r2SCAN+rVV10 predicts that the Au<sub>2</sub>TiTe<sub>3</sub> (0 1 0) surface in C2/m (outermost layer Au<sub>2</sub>TiTe<sub>3</sub>, subsurface Au<sub>2</sub>TiTe<sub>3</sub>) has a Δz of surface Ti (positive away from the slab center) of -0.61 angstrom.
r2SCAN+rVV10 gives BiInSe<sub>3</sub> in R3m an atomic volume of 27.2 Å3/atom.
HSE06 predicts that Na on Li's site in LiH in Fm-3m has a transition level (2+/0) above E<sub>v</sub> of 1.00 eV and a transition level (2+/0) below E<sub>c</sub> of 2.97 eV.
r2SCAN+rVV10 gives the (110) surface of MgHg2Te3 in Cmc21 (ending in MgHgTe2 over Hg2Te2) a direction-averaged surface stress (tensile positive) of 0.3 N/m.
r²SCAN predicts that a self-trapped electron polaron in CuPt-ordered GaAs<sub>0.5</sub>P<sub>0.5</sub> in R3m (remark: no self-trapped carrier was found) has a polaron self-trapping energy of 0.00 eV.
r2SCAN+rVV10 with HSE06 band edges gives In vacancy in In7AlP8 in F-43m (site 4a at 0 0 0) (remark: further charges may be stable) a spectral width of the emission at T = 300 K (h⁺ capture, initial q = 0) of 0.27 eV.
r2SCAN+rVV10 gives the MgBeTe<sub>2</sub> (1 0 2) surface in I-42d (outermost layer Te, subsurface Mg<sub>2</sub>Be<sub>2</sub>Te<sub>2</sub>) a direction-averaged surface stress (tensile positive) of 0.2 N/m.
HSE06 predicts that the (211) surface of CsSH in I4/m (ending in H over Cs2S2, from the bulk band edges) has an ionization energy of 5.10 eV.
r²SCAN predicts that a dilute Ga impurity in L12 Ni<sub>3</sub>Ge in Pm-3m (remark: it replaces Ge; with a chemical potential of -0.98 eV for the replaced atom) has a ΔH<sub>sol</sub> (elemental solute reference) of -1.15 eV.
HSE06 predicts that B on N's site in w-BN in P63mc has a double acceptor level (-/2-) above E<sub>v</sub> of 3.76 eV and a double acceptor level (-/2-) below E<sub>c</sub> of 2.77 eV.
r2SCAN+rVV10 gives Ba<sub>6</sub>RhN<sub>2</sub> in C2/m a net spin moment of 0.05 μB/atom.
r2SCAN with HSE06 band edges predicts that ordered GaAs<sub>0.875</sub>P<sub>0.125</sub> in F-43m has a p-type pinning energy E<sub>pin</sub>(p) − E<sub>VBM</sub> of -0.78 eV and an n-type Fermi-level limit below the conduction band edge of -0.21 eV.